Calculated properties

At the Meep, on r2SCAN level, Sc3NiAl3Ge2 (space group P-62m) shows a wire-grid extinction ratio at 365 nm of 37.4 dB and a wire-grid transmittance at 365 nm of 64 %.